Simulation summary

compound, symmetry, case, method, maximum host-atom displacement [Å]
Pd2AsSe, P21/c, "neutral Se interstitial, 32-atom cell", DFT (r2SCAN), 0.831